Ru (space group No. 225) (stretched along [100] with all other stress components relaxed to a constant 2 GPa hydrostatic tension, stress and strain in excess of their hydrostatic values) was studied in DFT-r2SCAN (remark: past the first instability in r2SCAN), where its spacing of the Ru-Ru neighbours stretched most by the load at 22.5% strain in tension equals 2.941 angstrom, its spacing of the Ru-Ru neighbours stretched most by the load at 25% strain in tension equals 2.973 angstrom, its spacing of the Ru-Ru neighbours stretched most by the load at 27.5% strain in tension equals 3.006 angstrom and its spacing of the Ru-Ru neighbours stretched most by the load at 30% strain in tension equals 3.040 angstrom.